DFT results

DFT-PBEsol gives TiSiC2 (#156) (+1.5% (0001) biaxial strain) an out-of-plane strain ε_⊥ for the (0001) orientation of -0.954 %.
DFT-PBE gives Hf2Ti2NbN5 (#160) (-0.5% (0001) biaxial strain) an out-of-plane strain ε_⊥ for the (0001) orientation of 0.438 %.
PBE+D3(BJ) predicts that ZrV2SSe5 (#156) (-1.2% (0001) biaxial strain) has an out-of-plane strain ε_⊥ for the (0001) orientation of 0.791 %.
r2SCAN+D3(BJ) gives BiAlSb2Te6 (#160) (+2.4% (0001) biaxial strain) an out-of-plane strain ε_⊥ for the (0001) orientation of -2.588 %.
DFT (LDA) predicts that LaNdH6 (#166) (+1.5% (0001) biaxial strain) has an out-of-plane strain ε_⊥ for the (0001) orientation of -0.430 %.
DFT-PBEsol gives Hg3Zn3S5Se (P3m1) (-1% biaxial strain in the (0001) plane) an out-of-plane strain ε_⊥ for the (0001) orientation of 0.758 %.
DFT-PBEsol gives CdHgSTe (#156) (-0.8% (0001) biaxial strain) an out-of-plane strain ε_⊥ for the (0001) orientation of 0.658 %.
DFT-PBE predicts that Ta2Nb2MoC5 (#166) (+3% (0001) biaxial strain) has an out-of-plane strain ε_⊥ for the (0001) orientation of -2.272 %.